NaLaTiO4 (P4/nmm), (100) surface, 3.7 Å film | HSE | calculated electronic band gap 5.1 eV
MgZrPdAg (F-43m) | GGA-PBEsol | calculated electronic band gap 0.0 eV
Sn2PtS6 (R-3), 2D form, number of layers: 2 | TASK | calculated electronic band gap 2.5 eV
Sb2SSeI2 (Pm), 2D form, 1-layer | HSE06+D3(BJ) | calculated electronic band gap 1.9 eV
eta-Mn3N2 (I4/mmm), (110) face, 4.0 Å thin film | HSE (remark: not the ground state) | calculated electronic band gap 0.0 eV
TiIn3Al4N8 (P3m1) | mBEEF | calculated electronic band gap 0.0 eV
La2NiRuO6 (P2_1/c), (010) face, 8.5 Å thin film | r²SCAN | calculated electronic band gap 0.5 eV
TiPd5Cu2 (I4/mmm) | HSE | calculated electronic band gap 0.0 eV
Rh3Ga (Pm-3m), (111) surface, 10.9 Å film | HSE | calculated electronic band gap 0.0 eV
Zr2Co2Al (Immm), (100) surface, 6.0 Å film | HSE12s | calculated electronic band gap 0.0 eV
La2SnSe5 (Pbam), (100) face, 4.0 Å thin film | HISS+SOC | calculated electronic band gap 1.7 eV [measured: bulk La2SnSe5 (phase not stated): optical gap = 1.65 eV]
Ru2AlSi (P4/mmm) | MS-B86bl | calculated electronic band gap 0.0 eV